DFT results

r2SCAN gives RuAgF6 in P-31c, No. 163 an elastic constant C13 of 13.63 GPa, an elastic constant C33 of 26.74 GPa, an elastic constant C44 of 12.16 GPa, a largest spin moment on one atom of 1.789 μB and a Poisson's ratio (Hill average) of 0.324.

MACE-MPA-0 (machine-learned potential) predicts that KBiSe2 in R3m, No. 160 has an elastic constant C44 of 13.99 GPa, a Poisson's ratio (Hill average) of 0.284, a longitudinal speed of sound in a polycrystal of 3.127 km/s, a transverse speed of sound in a polycrystal of 1.717 km/s and an elastic Debye temperature of 180.2 K.

HSE06 predicts that nickel on the iron site (site 1 of 2) in Rb4K2Fe2O5 in Cm, No. 8 (on 1 of 4 sublattice sites) has a computed widest gap near the Fermi level of 2.466 eV, a computed gap between filled and empty levels of 2.466 eV, a net spin moment of the cell of 2 μB and a largest spin moment on one atom of 3.394 μB.

PET-OMat-S (machine-learned potential) predicts that BaRh2Zn in R3m has an elastic constant C44 of 8.81 GPa and a Poisson's ratio (Hill average) of 0.339.

SCAN gives Cd substituting for Al in Al in I4/mmm (1 in 36) a density of states within about 0.4 eV of the Fermi level of 0.392 states/eV per atom.

PBEsol gives alpha-Cu3V2O8 in P-1 a density of states within about 0.4 eV of the Fermi level of 0.319 states/eV per atom, a spin polarisation near the Fermi level of -37.26 % and a largest spin moment on one atom of 0.505 μB.

SevenNet-l3i5 (machine-learned potential) gives lithium on the magnesium site in MgLaAu4Zn2 in R-3m, No. 166 (on 1 of 4 sublattice sites) a substitution energy of 0.0 eV.

r2SCAN gives indium on the zinc site in Ta4ZnC2P in P-6m2, No. 187 (on 1 of 4 sublattice sites) a lattice constant a of 3.218 Å, a lattice constant c of 12.60 Å, a mean distance from the doped site to its 6 nearest neighbours of 2.918 Å and a change in volume per atom of 1.478 %.

r2SCAN gives V3WO8 in Immm a density of states within about 0.4 eV of the Fermi level of 0.359 states/eV per atom, a spin polarisation near the Fermi level of 98.77 % and a largest spin moment on one atom of 1.685 μB.

MN15 gives magnesium orthosilicate in P-3m1, No. 164 a computed widest gap near the Fermi level of 8.489 eV and a computed gap between filled and empty levels of 8.489 eV. When Mg2SiO4 (forsterite, Pnma) is measured, the band gap is 8.4 eV (single crystal).

PBEsol gives a neutral zinc self-interstitial in Cd3ZnS4 in Amm2, No. 38 (32 atoms per supercell, pure elements as reference) a defect formation energy of 2.2 eV.

PBEsol predicts that Mn2Fe2Pd3Ni in F222, No. 22 has a net moment of 1.9 μB/atom.